{"formula": "Al1 As3 Ga2", "sg": "No. 156", "case": "-1.2% (0001) biaxial strain", "xc": "PBEsol", "m_h* (harmonic average over directions) [m_e]": 0.141, "total energy per atom referenced to zero strain [meV/atom]": 3.630, "average in-plane stress (σ_xx + σ_yy)/2 (tensile > 0) [GPa]": -2.062}
{"formula": "Ge2 Mg1 O5", "sg": "No. 2", "xc": "r²SCAN", "remark": "doubtful", "m_h* (harmonic average over directions) [m_e]": 2.918}
{"formula": "ZrWO5", "sg": "I4mm", "xc": "PBEsol", "remark": "doubtful", "m_h* (harmonic average over directions) [m_e]": 1.555}
{"formula": "O8 Si3 Zr1", "sg": "No. 42", "case": "under uniaxial strain of -3% in the [001] direction, other dimensions fixed", "xc": "PBE", "remark": "doubtful", "m_h* (harmonic average over directions) [m_e]": 2.056, "total energy per atom referenced to zero strain [meV/atom]": 7.695}